tetragonal MgCdTe₂ (space group P-4m2) by r2SCAN+rVV10 → average volume per atom 31.4 Å^3/atom
B1 MgSe by G0W0 with spin-orbit coupling → calculated band gap 3.40 eV; vs measured: MgSe (zinc blende, F-43m): band gap 4.05 eV (300 K)
orthorhombic CdZn₄Be₃Se₈ (space group Cmm2) by HSE06 → calculated smallest direct band-gap energy E_g,dir 2.90 eV
trigonal InAsS (space group P3m1) by HSE06 → calculated smallest direct band-gap energy E_g,dir 0.25 eV, calculated SOC-corrected band gap 0.23 eV
orthorhombic CsV₈MoSn₆Sb₅ (space group Cmmm) by r2SCAN+rVV10 → weighted surface energy of the Wulff shape 0.65 J/m^2, Wulff area ratio A_{hkl}/A_total for the dominant form 68 %
cubic NbNi₄Cu₄InGa₆ (space group P-43m) by r2SCAN+rVV10 → net magnetic moment μ 0.00 μB/atom
hexagonal HfNi₃ (space group P6₃/mmc) by r2SCAN → modulus of elasticity in shear 86 GPa, Young modulus 225 GPa
Mg15O14 (space group P4/mmm) by r2SCAN → net magnetic moment μ 0.00 μB/atom